Calculated properties

formula & symmetry & case & theory & remark & relative energy vs. the P31m ordering with 67% heteroatomic pairs [meV atom⁻¹] \\
\hline
Zn$_3$SiGe$_2$C$_3$S$_3$ & P31m & P31m ordered phase, 33% dissimilar pairs & LDA & doubtful: it includes the strain energy of another functional's geometry & 5.109 \\